Computed values

As measured, unstrained AlAs (zincblende, F-43m) has an electron mass of 0.35 m_e (300 K). Calculations on cubic aluminium arsenide ((001) plane strained biaxially by -0.5%) with WC (remark: doubtful) yield an electron effective mass m* of 0.31 m₀.

With WC, we obtain for orthorhombic Fe2GaO4 [Imma, no. 74] a maximum atom-resolved spin moment of 3.632 μB.

With r²SCAN, we obtain for Ba2YNbO6 [Fm-3m] (+1% biaxial strain in the (111) plane) a lowest q = 0 optical phonon frequency ν_opt (minus sign if imaginary) of -77.16 cm^-1.

With HSE06@PBE, we obtain for monoclinic hafnium zirconate (HfZrO4) [Pc, no. 7] (under uniaxial strain of +0.75% in the [001] direction) a calculated smallest valence-to-conduction band gap at the same k-point of 5.777 eV.

Calculations on a 2D sheet of nickel(IV) oxide (NiO2) (biaxial strain ε∥ = -1.5%) with HSE06 (remark: doubtful: the step to a band edge, which was taken from another method's bands, may not hold here) yield a calculated smallest valence-to-conduction band gap at the same k-point of 3.394 eV.

Calculations on monoclinic As2Cl2Co2Ni [Cm, no. 8] with PBEsol yield an average DOS within approximately ±0.4 eV of the Fermi level of 0.526 states/eV per atom.

Calculations on trigonal BrI2Rb3 [P-3m1, no. 164] with MACE-MPA-0 (machine-learned potential) yield an elastic constant C44 of 7.04 GPa, a VRH Poisson's ratio of 0.295, a longitudinal wave velocity of the polycrystalline aggregate of 2.248 km/s, a transverse acoustic velocity vT in polycrystalline form of 1.212 km/s and a Debye temperature ΘD from the average sound velocity of 110.4 K.

Calculations on rhombohedral N4Nb2TaZr [R-3m, no. 166] with r2SCAN+rVV10 yield a calculated electronic band gap of 0.00 eV.

With r2SCAN+rVV10, we obtain for a 2D sheet of NbS2Se2W (biaxial strain ε∥ = -1.5%) (remark: doubtful) an E_vac − EF of 5.92 eV.

With PET-OMAD-S (machine-learned potential), we obtain for tetragonal Al5As2P2Sb [I-4m2, no. 119] a lowest q = 0 optical phonon frequency ν_opt (minus sign if imaginary) of 59.97 cm^-1.

Calculations on tetragonal Cd2Te3Zn [I-4m2, no. 119] with PET-OMat-S (machine-learned potential) yield an elastic constant C44 of 21.42 GPa, a VRH Poisson's ratio of 0.315, a longitudinal wave velocity of the polycrystalline aggregate of 3.233 km/s, a transverse acoustic velocity vT in polycrystalline form of 1.679 km/s and a Debye temperature ΘD from the average sound velocity of 172.7 K.

With PBEsol, we obtain for tetragonal Cu2NiZn [P4/mmm, no. 123] ((001) plane strained biaxially by +2%) an average DOS within approximately ±0.2 eV of the Fermi level of 0.286 states/eV per atom, a ⟨vF⟩ of 6.473 10⁵ m/s, a strain energy of 4.978 meV per atom and a direction-averaged in-plane stress σip (positive for tension) of 3.358 GPa.